| formula | case | method | remark | result |
|---|---|---|---|---|
| thermal ALD of MoSi$_2$ on Mo/Si-terminated tetragonal MoSi$_2$(110) from MoF$_6$, then SiH$_3$CH$_3$ | doses: 10 Pa for 2 s then 100 Pa for 10 s, with 5 s purges | a mean-field microkinetic model on optB88-vdW//rev-vdW-DF2 (worse than guessing on published processes) | this model missed its lab check; saturation is unsure, as dense layers rebuild the surface; no growth of MoSi2, with solid C favoured; that may be false, as this functional puts deposition too far uphill | net per-cycle Mo growth at 100 °C 0.00 atoms/nm²; net per-cycle Si growth at 100 °C 0.00 atoms/nm²; net per-cycle Mo growth at 200 °C 0.00 atoms/nm²; net per-cycle Si growth at 200 °C 0.00 atoms/nm²; net per-cycle Mo growth at 300 °C 0.00 atoms/nm²; net per-cycle Si growth at 300 °C 0.00 atoms/nm² |
| initially bare Si(111), with adatoms and rest atoms (2×2), after adsorbing 7.8 Br per nm² | reaction Br(g) → Br(surface), 1.53 nm² cell | RPBE//r2SCAN+rVV10 | r2SCAN+rVV10 missed its lab check on metals; a rebuilt layer, which a real surface needn't reach | average ΔE of reaction over the coverage range from zero to the present coverage -2.87 eV |